Calculated properties

r2SCAN + T-matrix and Boltzmann transport predicts that interstitial Co in 3C-SiC [F-43m] (charge -1, no free-carrier scattering, 1e20 defects/cm³) (remark: this method missed its lab check on dopants that give free carriers; the defect's scattering is probably a little low; may not be converged in the phonon mesh) has a lattice thermal conductivity at 300 K with a boundary scattering length of 20 nm of 30.6 W m⁻¹ K⁻¹, a lattice thermal conductivity at 300 K with a boundary scattering length of 100 nm of 67.3 W m⁻¹ K⁻¹ and a lattice thermal conductivity at 300 K with a boundary scattering length of 1000 nm of 111 W m⁻¹ K⁻¹.